Simulation summary

- amorphous InGaZnO4, O atom (bonded to 1 In, 1 Ga and 1 Zn; 2.49 Å from the defect) at interstitial H (charge -1; as H on metal; nearest metals In at 1.7 Å, Ga at 2.4 Å, In at 2.6 Å, In at 3.1 Å and In at 3.2 Å): HSE06 on r2SCAN geometries (remark: such values missed their lab check; a learned potential made the glass; usually not the lowest form at this charge) ¹⁷O QCC (C_Q) 4.82 MHz